Calculated properties

When hexagonal WMo$_{3}$S$_{8}$ (P$\bar{6}$m2) is calculated with PBE+D3(BJ), the hole mass (harmonic mean over directions) is 0.717 m_e.
We ran PBE+rVV10L on orthorhombic CsCu$_{2}$F$_{3}$ (Cmcm) (remark: doubtful) and found that its hole mass (harmonic mean over directions) is 3.565 m_e.
We ran PBE on rhombohedral Cd$_{2}$SnGeO$_{6}$ (R3) (+1% biaxial strain in the (0001) plane) and found that its hole mass (harmonic mean over directions) is 2.204 m_e, its energy relative to the unstrained cell is 2.264 meV/atom and its mean in-plane stress, positive in tension is 3.225 GPa.
We ran mBJ on tetragonal BaSr$_{2}$Hf$_{3}$O$_{9}$ (P4/mmm) and found that its hole mass (harmonic mean over directions) is 1.542 m_e.
When rhombohedral Ga$_{3}$AlO$_{6}$ (R3) is calculated with PBE, the hole mass (harmonic mean over directions) is 1.512 m_e.
When trigonal Zn$_{2}$MgBr$_{6}$ (P$\bar{3}$m1) is calculated with WC (remark: doubtful: it relaxed to a cell whose proportions differ from the given one's by over 8%), the hole mass (harmonic mean over directions) is 1.146 m_e.
When tetragonal Cs$_{3}$RbPt$_{2}$Cl$_{12}$ (P$\bar{4}$m2) is calculated with PBE (remark: doubtful), the hole mass (harmonic mean over directions) is 3.637 m_e.
When monoclinic Zn$_{2}$GaAl$_{3}$O$_{8}$ (Cm) is calculated with LDA (remark: doubtful), the hole mass (harmonic mean over directions) is 1.504 m_e.
When a freestanding sheet of Al4TeSeS2 is calculated with LDA, the hole mass (harmonic mean over directions) is 0.231 m_e.
When Fe3GaO6 (R3) is calculated with PBEsol, the hole mass (harmonic mean over directions) is 1.744 m_e and the largest spin moment on one atom is 3.984 μB.
When Ba3SrTa2O9 (P-3m1) (+2% biaxial strain in the (11-20) plane, other dimensions held) is calculated with AM05 (remark: doubtful), the hole mass (harmonic mean over directions) is 1.820 m_e.
When SnSi3O8 (Fmm2) is calculated with PBE (remark: doubtful), the hole mass (harmonic mean over directions) is 2.027 m_e.
We ran LAK on monoclinic GeSi$_{3}$O$_{8}$ (C2) (-1% biaxial strain in the (001) plane) and found that its hole mass (harmonic mean over directions) is 2.481 m_e.
When TaNbSe5 (Pmm2) is calculated with PBE, the hole mass (harmonic mean over directions) is 0.899 m_e.
When trigonal AlGaN$_{2}$ (P3m1) (-1% uniaxial strain along [1-100]) is calculated with PBE, the hole mass (harmonic mean over directions) is 0.598 m_e, the energy relative to the unstrained cell is 1.016 meV/atom and the uniaxial stress, positive in tension is -2.968 GPa.
When anatase TiO2 (I41/amd) (-0.5% biaxial strain in the (110) plane) is calculated with RPBE (remark: doubtful), the hole mass (harmonic mean over directions) is 1.491 m_e. As measured, unstrained TiO2 (anatase, I41/amd) has a hole mass of 0.8 m_e (298 K).